crystal, space group, case, functional, result
Ta2GaC MAX phase, -, "Pb substituting for Ga, 1 in 8", r2SCAN+SOC, density of states within about 0.4 eV of the Fermi level 0.366 states/eV per atom
Ag1 Br2 Cl2 Cs2 Li1, Pmm2, -, PBEsol, mean electron effective mass 0.35 m_e